Formula, Symmetry, Case, Theory, Result
hexagonal magnesium scandium nitride (Mg3ScN3), "P6_3/mmc, No. 194", -, r²SCAN, density ρ 3.14 g/cc; energy above the convex hull of competing phases 94 meV atom⁻¹; E_coh 4.55 eV per atom
monoclinic I3OPa, "C2/m, No. 12", -, r2SCAN+rVV10, density ρ 6.08 g/cc; energy above the convex hull of competing phases -32 meV atom⁻¹; E_coh 4.71 eV per atom
trigonal scandium hafnium tin nitride (ScHf6Sn2N6), "P-3m1, No. 164", -, r²SCAN, density ρ 11.49 g/cc; energy above the convex hull of competing phases 67 meV atom⁻¹; E_coh 6.73 eV per atom; electronic density of states at the Fermi level N(EF) 0.23 per eV per atom
rhombohedral Ca3Li3Mg17Nd3Zn3, "R3m, No. 160", -, r²SCAN, density ρ 2.81 g/cc; energy above the convex hull of competing phases 47 meV atom⁻¹; electronic density of states at the Fermi level N(EF) 0.54 per eV per atom
orthorhombic Al2N4SbTi8, "Pmm2, No. 25", no spin, r²SCAN, density ρ 4.84 g/cc; E_coh 5.63 eV per atom; electronic density of states at the Fermi level N(EF) 0.465 per eV per atom
orthorhombic bismuth tungsten oxide (Bi2W3O12), "Pca2_1, No. 29", -, r²SCAN, density ρ 8.35 g/cc; energy above the convex hull of competing phases 0 meV atom⁻¹; E_coh 5.75 eV per atom
orthorhombic Ta-Ru compound Ta3Ru, "Immm, No. 71", -, r²SCAN, density ρ 15.94 g/cc; energy above the convex hull of competing phases 29 meV atom⁻¹; E_coh 7.83 eV per atom; electronic density of states at the Fermi level N(EF) 0.46 per eV per atom
tetragonal strontium beryllium antimonide (Sr2BeSb2), "I-42d, No. 122", -, r2SCAN+rVV10, density ρ 4.86 g/cc; energy above the convex hull of competing phases 31 meV atom⁻¹; E_coh 3.56 eV per atom